SevenNet-0 (machine-learned potential) run on In2RhAu [P4/mmm, No. 123] finished: formation energy = -0.23 eV/atom
DFT (LDA) run on CrRbS2 [R3m, No. 160] finished: formation energy = -1.14 eV/atom
DFT (r2SCAN) run on Ti2NbFe2Pd [I4/mmm] finished: formation energy = -0.20 eV/atom
r²SCAN+rVV10 run on Sr2FeO2Cl2 [I4/mmm] finished: formation energy = -2.54 eV/atom
PET-MAD-S 1.6 (machine-learned potential) run on Cu2SiSTeSe [P21, No. 4] finished: formation energy = -0.30 eV/atom
MS-PBEl run on BaSrAl4 [F-43m] finished: formation energy = -0.21 eV/atom
DFT (PBEsol) run on Zr4Ti4Si3Ge [I4mm] finished: formation energy = -0.83 eV/atom
DFT (PBEsol) run on In3NaAs2Te2 [P-4m2, No. 115] finished: formation energy = -0.34 eV/atom
BEEF-vdW run on Ag2Ni [I4/mmm, No. 139] finished: formation energy = 0.19 eV/atom
PET-OMAD-S (machine-learned potential) run on TiZn2Sb [P4/mmm] finished: formation energy = -0.17 eV/atom
DFT (PBEsol) run on Al2Au4TiSc [P4/mmm, No. 123] finished: formation energy = -0.62 eV/atom
r²SCAN+rVV10 run on HgCP2 [P21/c, No. 14] finished: formation energy = 0.62 eV/atom
LAK run on Mg2Ba2As2O [I4/mmm, No. 139] (remark: doubtful: it includes the strain energy of another functional's geometry) finished: formation energy = -1.52 eV/atom
DFT (PBEsol) run on AgPtIn2 [P4/mmm, No. 123] finished: formation energy = -0.19 eV/atom
DFT (r2SCAN) run on KHBr2 [P63/mmc, No. 194] finished: formation energy = -1.20 eV/atom
DFT (PBEsol) run on PtPdFr2O4 [Amm2, No. 38] finished: formation energy = -0.90 eV/atom
MACE-MPA-0 (machine-learned potential) run on BaSr4N2Te2 [C2/m] finished: formation energy = -1.01 eV/atom
hybrid DFT (HSE06) run on Au2CdSiTe4 [I-42m] finished: formation energy = -0.20 eV/atom
PET-OMat-S+D3(BJ) (machine-learned potential) run on BaSe3 [P4/mbm] finished: formation energy = -1.03 eV/atom
r²SCAN+rVV10 run on Ti3GaB4 [Pmmm] (remark: doubtful: it includes the strain energy of another functional's geometry) finished: formation energy = -0.92 eV/atom
DFT (LDA) run on Mo3NbTa2 [P4/mmm, No. 123] (remark: doubtful: it includes the strain energy of another functional's geometry) finished: formation energy = -0.15 eV/atom
DFT (r2SCAN) run on Ag2MgSiS4 [P-42m, No. 111] finished: formation energy = -0.76 eV/atom
DFT (PBEsol) run on SnInHf4N2 [P-6m2, No. 187] finished: formation energy = -1.14 eV/atom
r²SCAN+D3(BJ)-ATM run on ordered In2.5Ga0.5S4 [I-4, No. 82] finished: formation energy = -0.72 eV/atom
rSCAN run on ordered LiBr0.2I0.8 [I4/mmm, No. 139] (remark: doubtful: it includes the strain energy of another functional's geometry) finished: formation energy = -1.53 eV/atom
PBEsol+SOC run on TaRb3Se2Po2 [Fmm2, No. 42] (remark: doubtful: it includes the strain energy of another functional's geometry) finished: formation energy = -0.74 eV/atom
hybrid DFT (HSE06) run on Pb2Pt [Fm-3m, No. 225] finished: formation energy = -0.27 eV/atom
DFT (PBEsol) run on Pt4Ti [I4/m, No. 87] finished: formation energy = -0.62 eV/atom
DFT (r2SCAN) run on AlIn2ScN4 [R-3m, No. 166] finished: formation energy = -0.78 eV/atom
rev-vdW-DF2 run on InTi2Hf [Pmmm, No. 47] finished: formation energy = -0.12 eV/atom
optB86b-vdW run on AlSnTe3 [P-31m] finished: formation energy = -0.22 eV/atom
r²SCAN+SOC run on SnCd2SiP4 [I-4, No. 82] (remark: doubtful: it includes the strain energy of another functional's geometry) finished: formation energy = -0.23 eV/atom